formula, space group, case, functional, result
orthorhombic perovskite TbFeO3, -, T/K = 600, r²SCAN+U, cubic-to-harmonic force ratio in percent at classical thermal displacements 20; percentage of the inverse lifetime of heat-carrying phonons due to four-phonon collisions 14; 100 × κC/(κP + κC) 22
hexagonal Sr6MnN5, "P63/mcm, No. 193", T/K = 600, DFT (r2SCAN), cubic-to-harmonic force ratio in percent at classical thermal displacements 25; percentage of the inverse lifetime of heat-carrying phonons due to four-phonon collisions 16; 100 × κC/(κP + κC) 29
monoclinic TaCl4, "C2/m, No. 12", T/K = 300, r²SCAN+rVV10, cubic-to-harmonic force ratio in percent at classical thermal displacements 16; percentage of the inverse lifetime of heat-carrying phonons due to four-phonon collisions 19; 100 × κC/(κP + κC) 4
monoclinic LiVP2O7, "P21, No. 4", T/K = 300, r²SCAN+U, cubic-to-harmonic force ratio in percent at classical thermal displacements 13; percentage of the inverse lifetime of heat-carrying phonons due to four-phonon collisions 14; 100 × κC/(κP + κC) 6
rhombohedral Y3AlO6, "R-3, No. 148", T/K = 600, DFT (r2SCAN), cubic-to-harmonic force ratio in percent at classical thermal displacements 18; percentage of the inverse lifetime of heat-carrying phonons due to four-phonon collisions 4; 100 × κC/(κP + κC) 16
tetragonal PtS, "P42/m, No. 84", T/K = 600, DFT (r2SCAN), cubic-to-harmonic force ratio in percent at classical thermal displacements 18; percentage of the inverse lifetime of heat-carrying phonons due to four-phonon collisions 25; 100 × κC/(κP + κC) 1
cubic Ho3Au3Sb4, "I-43d, No. 220", T/K = 300, DFT (r2SCAN), cubic-to-harmonic force ratio in percent at classical thermal displacements 20; percentage of the inverse lifetime of heat-carrying phonons due to four-phonon collisions 5; 100 × κC/(κP + κC) 9
rhombohedral NaSmS2, "R-3m, No. 166", T/K = 300, DFT (r2SCAN), cubic-to-harmonic force ratio in percent at classical thermal displacements 20; percentage of the inverse lifetime of heat-carrying phonons due to four-phonon collisions 10; 100 × κC/(κP + κC) 2
CoAsS, Pmn21, at 600 K, DFT (r2SCAN), cubic-to-harmonic force ratio in percent at classical thermal displacements 16; percentage of the inverse lifetime of heat-carrying phonons due to four-phonon collisions 7; 100 × κC/(κP + κC) 0.00
tetragonal CaCuMg30O32, "P4/mmm, No. 123", T/K = 300, DFT (r2SCAN), cubic-to-harmonic force ratio in percent at classical thermal displacements 12; percentage of the inverse lifetime of heat-carrying phonons due to four-phonon collisions 4
monoclinic Mg3PtO2(BO3)2, "C2/m, No. 12", T/K = 600, DFT (r2SCAN), cubic-to-harmonic force ratio in percent at classical thermal displacements 18; percentage of the inverse lifetime of heat-carrying phonons due to four-phonon collisions 10; 100 × κC/(κP + κC) 5
BaHo2CuO5, Pnma, at 300 K, DFT (r2SCAN), cubic-to-harmonic force ratio in percent at classical thermal displacements 15; percentage of the inverse lifetime of heat-carrying phonons due to four-phonon collisions 5; 100 × κC/(κP + κC) 10
tetragonal AgCuIn2Te4, "I-42m, No. 121", T/K = 300, r²SCAN+rVV10, cubic-to-harmonic force ratio in percent at classical thermal displacements 23; percentage of the inverse lifetime of heat-carrying phonons due to four-phonon collisions 24; 100 × κC/(κP + κC) 3
Ca3AsP, P21/c, at 600 K, r²SCAN+rVV10, cubic-to-harmonic force ratio in percent at classical thermal displacements 24; percentage of the inverse lifetime of heat-carrying phonons due to four-phonon collisions 13; 100 × κC/(κP + κC) 32
rhombohedral CrVO3, "R-3, No. 148", T/K = 600, r²SCAN+U, cubic-to-harmonic force ratio in percent at classical thermal displacements 20; percentage of the inverse lifetime of heat-carrying phonons due to four-phonon collisions 4; 100 × κC/(κP + κC) 4
Rb2Ni2TeO6, C2/m, at 600 K, r²SCAN+U, cubic-to-harmonic force ratio in percent at classical thermal displacements 21; percentage of the inverse lifetime of heat-carrying phonons due to four-phonon collisions 18; 100 × κC/(κP + κC) 19
orthorhombic In2SnSiP4, "Fmm2, No. 42", T/K = 300, DFT (r2SCAN), cubic-to-harmonic force ratio in percent at classical thermal displacements 19; percentage of the inverse lifetime of heat-carrying phonons due to four-phonon collisions 8; 100 × κC/(κP + κC) 1
monoclinic LaYO2(O2), "Cm, No. 8", T/K = 600, DFT (r2SCAN), cubic-to-harmonic force ratio in percent at classical thermal displacements 25; percentage of the inverse lifetime of heat-carrying phonons due to four-phonon collisions 9; 100 × κC/(κP + κC) 9
Hf3Ni4Sb2As2, I-42m, at 600 K, DFT (r2SCAN), cubic-to-harmonic force ratio in percent at classical thermal displacements 19; percentage of the inverse lifetime of heat-carrying phonons due to four-phonon collisions 5; 100 × κC/(κP + κC) 5
cubic Ru2ZrSi, "Fm-3m, No. 225", T/K = 300, DFT (r2SCAN), cubic-to-harmonic force ratio in percent at classical thermal displacements 10; percentage of the inverse lifetime of heat-carrying phonons due to four-phonon collisions 6; 100 × κC/(κP + κC) 1
Nd3NiGaS7, P63, at 600 K, DFT (r2SCAN), cubic-to-harmonic force ratio in percent at classical thermal displacements 26; percentage of the inverse lifetime of heat-carrying phonons due to four-phonon collisions 8; 100 × κC/(κP + κC) 26
weberite-type Nd3NbO7, "Pnma, No. 62", T/K = 300, DFT (r2SCAN), cubic-to-harmonic force ratio in percent at classical thermal displacements 15; percentage of the inverse lifetime of heat-carrying phonons due to four-phonon collisions 12; 100 × κC/(κP + κC) 25
CuFeO(PO4), Pnma, at 300 K, r²SCAN+U, cubic-to-harmonic force ratio in percent at classical thermal displacements 15; percentage of the inverse lifetime of heat-carrying phonons due to four-phonon collisions 12; 100 × κC/(κP + κC) 11
BaSr3Bi2O, I4mm, at 600 K, r²SCAN+rVV10, cubic-to-harmonic force ratio in percent at classical thermal displacements 24; percentage of the inverse lifetime of heat-carrying phonons due to four-phonon collisions 15; 100 × κC/(κP + κC) 10